Within r²SCAN+U+rVV10 shifted to the HSE06 gap, trigonal TlGeVBr6 (P312) is found to have a n(E ⊥ c) at 589 nm of 1.76 and a real part of the refractive index for E ∥ c at 589 nm of 2.23.

trigonal VU2Ba3O9 (P-3m1) was studied in r²SCAN+U shifted to the HSE06 gap, where its n(E ⊥ c) at 589 nm equals 2.62 and its real part of the refractive index for E ∥ c at 589 nm equals 2.95.

tetragonal Zn2TlK2F7 (I4/mmm) was studied in r²SCAN shifted to the HSE06 gap, where its n(E ⊥ c) at 589 nm equals 1.63 and its real part of the refractive index for E ∥ c at 589 nm equals 1.62.

trigonal FeHoTeO6 (P-31c) was studied in r²SCAN+U shifted to the HSE06 gap, where its n(E ⊥ c) at 589 nm equals 2.02 and its real part of the refractive index for E ∥ c at 589 nm equals 1.93.

rhombohedral CeLi2TeO6 (R-3) was studied in r²SCAN shifted to the HSE06 gap, where its n(E ⊥ c) at 589 nm equals 2.00 and its real part of the refractive index for E ∥ c at 589 nm equals 2.13.

Within r²SCAN shifted to the HSE06 gap+SOC, orthorhombic RaPbS2O8 (Pmc21) is found to have a refractive index na at 589 nm of 1.81, a nb(589 nm) of 1.82 and a real part of the refractive index for E ∥ c at 589 nm of 1.82.

orthorhombic InMg2PN4 (Pmn21) was studied in r²SCAN shifted to the HSE06 gap, where its refractive index na at 589 nm equals 2.21, its nb(589 nm) equals 2.10 and its real part of the refractive index for E ∥ c at 589 nm equals 2.16.

rhombohedral InAg2NaBr6 (R3) was studied in r²SCAN+rVV10 shifted to the HSE06 gap, where its n(E ⊥ c) at 589 nm equals 2.09 and its real part of the refractive index for E ∥ c at 589 nm equals 2.08.

Within r²SCAN+rVV10 shifted to the HSE06 gap, triclinic Cs(C2HO4)(C2H2O4)·2H2O (P-1) is found to have a refractive index n at 30° from [100] (λ = 589 nm) of 1.50, a 589 nm refractive index for polarization 13° off the c-axis of 1.59 and a n(589 nm) at 36° from the b axis of 1.67.

orthorhombic Sr6PtC2N7 (P21212) was studied in r²SCAN shifted to the HSE06 gap, where its refractive index na at 589 nm equals 3.27, its nb(589 nm) equals 2.35 and its real part of the refractive index for E ∥ c at 589 nm equals 2.28.

Within r²SCAN+rVV10 shifted to the HSE06 gap, triclinic C15H14N4O (P-1) is found to have a n(589 nm) at 46° from the b axis of 1.69, a 589 nm refractive index for polarization 32° off the c-axis of 1.79 and a refractive index n at 43° from [100] (λ = 589 nm) of 1.96.

tavorite lithium cobalt fluorosulfate was studied in r²SCAN+U shifted to the HSE06 gap, where its 589 nm refractive index for polarization 16° off the c-axis equals 1.62, its refractive index n at 38° from [100] (λ = 589 nm) equals 1.63 and its n(589 nm) at 33° from the b axis equals 1.63.

Within r²SCAN+U shifted to the HSE06 gap, monoclinic CoCu2F6 (Cc) is found to have a 589 nm refractive index for polarization 13° off the c-axis of 1.55, a refractive index n at 34° from [100] (λ = 589 nm) of 1.71 and a nb(589 nm) of 1.72.

Within r²SCAN+rVV10 shifted to the HSE06 gap, monoclinic sodium tetraiodoindate (P21/c) is found to have a nb(589 nm) of 2.07, a refractive index n at 35° from [100] (λ = 589 nm) of 2.08 and a 589 nm refractive index for polarization 37° off the c-axis of 2.13.

Within r²SCAN+rVV10 shifted to the HSE06 gap, tetragonal CdAu2At4 (I-42m) is found to have a n(E ⊥ c) at 589 nm of 2.89 and a real part of the refractive index for E ∥ c at 589 nm of 2.87.

VC10O6N3H8 (C2) was studied in r²SCAN+rVV10 shifted to the HSE06 gap, where its 589 nm refractive index for polarization 64° off the c-axis equals 1.70, its nb(589 nm) equals 1.98 and its refractive index n at 23° from [100] (λ = 589 nm) equals 2.01.

Within r²SCAN+rVV10 shifted to the HSE06 gap, monoclinic TbPr2Cs3Te6 (C2/m) is found to have a refractive index at 589 nm normal to the ab plane of 2.63, a nb(589 nm) of 2.88 and a refractive index na at 589 nm of 2.89.

Within r²SCAN+rVV10 shifted to the HSE06 gap, monoclinic C8H5F (P21/c) is found to have an index of refraction at 589 nm almost perpendicular to the ab-plane of 1.54, a nb(589 nm) of 1.99 and a refractive index n at 4° from [100] (λ = 589 nm) of 2.04.

Within r²SCAN+rVV10 shifted to the HSE06 gap, orthorhombic NbAu3Te2Se2 (Cmm2) is found to have a refractive index na at 589 nm of 4.09, a nb(589 nm) of 4.11 and a real part of the refractive index for E ∥ c at 589 nm of 4.10.

Within r²SCAN+rVV10 shifted to the HSE06 gap, monoclinic LaCs3Cl6 (C2/c) is found to have a 589 nm refractive index for polarization 11° off the c-axis of 1.66, a nb(589 nm) of 1.67 and a refractive index n at 20° from [100] (λ = 589 nm) of 1.67.

Within r²SCAN+U shifted to the HSE06 gap, MgFeGeO4 (Imma) is found to have a refractive index na at 589 nm of 1.94, a nb(589 nm) of 1.95 and a real part of the refractive index for E ∥ c at 589 nm of 1.95.

triclinic C30H48O (P1) was studied in r²SCAN+rVV10 shifted to the HSE06 gap, where its 589 nm refractive index for polarization 40° off the c-axis equals 1.65, its refractive index n at 25° from [100] (λ = 589 nm) equals 1.66 and its n(589 nm) at 45° from the b axis equals 1.68.

monoclinic Ba3Si4P6 (P21/m) was studied in r²SCAN shifted to the HSE06 gap, where its nb(589 nm) equals 3.27, its index of refraction at 589 nm almost perpendicular to the ab-plane equals 3.27 and its refractive index n at 4° from [100] (λ = 589 nm) equals 3.44.

Sr2CaUS6 (P21/c) was studied in r²SCAN+rVV10 shifted to the HSE06 gap, where its refractive index n at 20° from [100] (λ = 589 nm) equals 2.59, its 589 nm refractive index for polarization 54° off the c-axis equals 2.63 and its nb(589 nm) equals 2.63.

Within r²SCAN shifted to the HSE06 gap, O3-type sodium chromium disulfide is found to have a n(E ⊥ c) at 589 nm of 2.86 and a real part of the refractive index for E ∥ c at 589 nm of 2.52.

monoclinic Sn2Hf3S8 (C2/m) was studied in r²SCAN shifted to the HSE06 gap, where its 589 nm refractive index for polarization 4° off the c-axis equals 3.60, its nb(589 nm) equals 3.59 and its principal refractive index at 589 nm (axis close to the bc-plane normal) equals 4.02.

trigonal Ir2BaP2 (P3221) was studied in r²SCAN shifted to the HSE06 gap, where its n(E ⊥ c) at 589 nm equals 4.44 and its real part of the refractive index for E ∥ c at 589 nm equals 3.05.

monoclinic Pr2(HPO3)3·H2O (P21/c) was studied in r²SCAN shifted to the HSE06 gap, where its nb(589 nm) equals 1.67, its 589 nm refractive index for polarization 4° off the c-axis equals 1.68 and its principal refractive index at 589 nm (axis close to the bc-plane normal) equals 1.71.

Within r²SCAN shifted to the HSE06 gap, monoclinic AgLi5Se3 (C2/c) is found to have a principal refractive index at 589 nm (axis close to the bc-plane normal) of 2.30, a nb(589 nm) of 2.32 and a 589 nm refractive index for polarization 3° off the c-axis of 2.35.

Within r²SCAN shifted to the HSE06 gap, monoclinic Ca6PN2Br3 (C2/m) is found to have a refractive index at 589 nm normal to the ab plane of 2.28, a nb(589 nm) of 2.31 and a refractive index na at 589 nm of 2.31.

rhombohedral Ag2TlKCl6 (R3) was studied in r²SCAN+rVV10 shifted to the HSE06 gap, where its n(E ⊥ c) at 589 nm equals 2.15 and its real part of the refractive index for E ∥ c at 589 nm equals 2.14.

monoclinic In2SrF6 (C2/c) was studied in r²SCAN shifted to the HSE06 gap, where its nb(589 nm) equals 1.54, its real part of the refractive index for E ∥ c at 589 nm equals 1.54 and its refractive index at 589 nm normal to the bc plane equals 1.68.